Calculated properties

## alpha-quartz SiO2 [P3221], Al on Si's site next to interstitial Cu, charge -1, spin 1/2, about C2 symmetry, nucleus: O with 1 Si at 1.60 Å, 1 Al at 1.75 Å and 1 Cu at 2.07 Å, 2.07 Å from the atom with the most spin, mean of 2 alike
HSE06 hybrid DFT results
remark: this charge is never the stable one
¹⁷O HFC principal value Aii (lowest in magnitude): -15.3 MHz
principal component of A(¹⁷O) with the second-largest magnitude: -15.4 MHz
¹⁷O A-tensor eigenvalue of largest magnitude: -21.6 MHz
core-polarization contribution to the ¹⁷O isotropic hyperfine coupling constant: 1.15 MHz

## ZnO, ruthenium atom occupying a zinc lattice site, lowest-energy configuration for each charge state
HSE06 hybrid DFT results
remark: it may have changed its form; not checked against measurements
defect level E(+1/0) − Ev, (001) biaxial strain of -2%: 2.128 eV

## 8-cation-layer unsupported (100) slab of anatase TiO2 (space group I41/amd), bare slab subjected to a biaxial strain of -2%
r2SCAN+rVV10 results
remark: not checked against measurements
average Bader charge per cation in cation layer 1 from each surface, both sides averaged: 2.27 e
average Bader charge per cation in cation layer 2 from each surface, both sides averaged: 2.33 e
average Bader charge per cation in cation layer 3 from each surface, both sides averaged: 2.36 e
average Bader charge per cation in cation layer 4 from each surface, both sides averaged: 2.36 e

## (2×1)-reconstructed Si(100) carrying one I on every dimer atom, etch step (*Si)2(*SiI)SiI + I(g) → (*Si)2SiI2 + *SiI• (I• breaking the Si-Si dimer bond), 1.18 nm² surface cell
HSE06-D3(BJ)//r2SCAN+rVV10 results
remark: this method missed its lab check on barriers; a higher saddle may lie on the way; includes the strain of a crowded layer; semilocal DFT tends to lower or remove radicals' barriers; the saddle may be that of another motion
forward activation barrier starting from the adsorbed reactant: 1.29 eV